Calculated properties

formula & symmetry & method & B$_0$ [GPa] \\
\hline
MgIn2P2 & R-3m & PBEsol & 62 \\
Ba$_2$NbSnO$_6$ & P4/mmm, no. 123 & PBEsol & 113 \\
Bi$_4$Se$_4$IBr$_2$Cl & Cm, no. 8 & HSE06+D3(BJ) & 24 \\
LaYSeS & R3m & PBEsol & 87 \\
In2Ga2As3Sb & Amm2 & HSE06 & 58 \\
GeSi$_{11}$ & P$\bar{4}$m2, no. 115 & PBEsol & 92 \\
HgCd$_5$S$_4$Te$_2$ & R3, no. 146 & Stillinger-Weber (force field) & 54 \\
HfRh2Pt & P4/mmm & PBEsol & 253 \\